Calculated properties

compound, symmetry, system, method, remark, ²⁹Si isotropic hf coupling (Axx + Ayy + Azz)/3 [MHz], anisotropic HF interaction constant b for ²⁹Si (defined by A∥ = a + 2b) [MHz]
4H-silicon carbide, "P63mc, hexagonal", "Ru_{Si}, 4H polytype, charge +1, spin 1/2, on the hexagonal site of Si, about C1 symmetry, nucleus: Si with 4 C at 1.87 to 1.91 Å, 3.11 Å from the atom with the most spin", r²SCAN on HSE06 geometries, "sensitive to the k-mesh; rough, as it's sensitive to the k-mesh; the isotropic part lacks core polarization", -19.6, -2.59